Calculated properties

Task: estimate the r2SCAN+SOC result for holes in ordered BaSe₀.₂₅S₀.₇₅ (space group Cmmm, no. 65).
Answer: thermoelectric power (TEP) at 900 K with doping of 1e+18 per cubic centimetre 785 μV/K, thermoelectric power (TEP) at 900 K with doping of 1e+19 per cubic centimetre 586 μV/K, thermoelectric power (TEP) at 900 K with doping of 1e+20 per cubic centimetre 390 μV/K and thermoelectric power (TEP) at 900 K with doping of 1e+21 per cubic centimetre 206 μV/K

Q: What does HSE06+SOC give for holes in Tl2TiF6 (space group P-3m1)?
A: The thermoelectric power (TEP) at 900 K with doping of 1e+18 per cubic centimetre is 834 μV/K, the thermoelectric power (TEP) at 900 K with doping of 1e+19 per cubic centimetre is 636 μV/K, the thermoelectric power (TEP) at 900 K with doping of 1e+20 per cubic centimetre is 438 μV/K and the thermoelectric power (TEP) at 900 K with doping of 1e+21 per cubic centimetre is 245 μV/K.